First-principles data

crystal & system & method & shortest adsorbate–surface H–Zr distance (H of the adsorbate, Zr of the surface) [Å] & Q_Bader(adsorbate) [e] \\
\hline
hydroxylated monoclinic ZrO2(-111) facet bearing 4.5 bridging OH groups per square nanometer & tricarbonyl(2,3-dimethylbutadiene)ruthenium adsorbed, surface cell area 1.33 nm² & r²SCAN+rVV10 & 2.51 & 0.00 \\